First-principles data

YSbSe4 (P-1, No. 2), 0.5 GPa by HSE06+D3(BJ) → V/N 27 Å³ per atom
Ti6HfSiC4 (P-6m2, No. 187) by vdW-DF2 → V/N 14 Å³ per atom
ordered Sc0.5Al0.5N (R3m, No. 160), 8 GPa by r2SCAN → V/N 12 Å³ per atom
Ba2PtAu (Amm2, No. 38) by N12 → V/N 31 Å³ per atom